Simulation summary

| crystal | symmetry | functional | remark | result |
|---|---|---|---|---|
| FrRbNa2OBr2 | I4mm | r²SCAN | - | mean electronic relative permittivity 2.915; long-wavelength refractive index (mean over directions) 1.707 |
| ThNCl | P4/nmm | r²SCAN | - | mean electronic relative permittivity 5.446; long-wavelength refractive index (mean over directions) 2.334; birefringence (extraordinary less ordinary index) -0.188 |
| BeCd$_{4}$SSe$_{4}$ | Imm2, #44 | GGA-PBEsol | doubtful | mean electronic relative permittivity 7.403; mean lattice thermal conductivity at 300 K 3.420 W/(m K); mean lattice thermal conductivity at 300 K with a single isotope of each element 3.473 W/(m K); long-wavelength refractive index (mean over directions) 2.721 |
| SrCaTi2O6 | R3 | LDA | - | mean electronic relative permittivity 4.769; long-wavelength refractive index (mean over directions) 2.184; birefringence (extraordinary less ordinary index) -0.242 |